Simulation summary

When MgGa₂SnN₄ (Pmm2, No. 25) is calculated with PET-MAD-S 1.6 (machine-learned potential), the lowest q = 0 optical phonon frequency ν_opt (minus sign if imaginary) is 134.2 cm-1, the directionally averaged lattice thermal conductivity κL at 300 K is 48.86 W/m·K and the isotopically pure lattice thermal conductivity κ_pure at 300 K, averaged over x, y and z is 53.17 W/m·K.